DFT results

Compound & Space group & System & Functional & Remark & Smallest-magnitude principal value of the ⁶⁹Ga hyperfine tensor [MHz] & ⁶⁹Ga A-tensor eigenvalue of intermediate magnitude [MHz] & Largest-magnitude principal value of the ⁶⁹Ga hyperfine tensor [MHz] \\
\hline
wurtzite GaN & P63mc & Ag on Ga's site, charge +1, spin 3/2, about C3v symmetry, nucleus: Ga with 4 N at 1.93 to 1.95 Å, 3.24 Å from the atom with the most spin, mean of 6 alike & HSE & the isotropic part lacks core polarization & -23.4 & -24.6 & -25.7 \\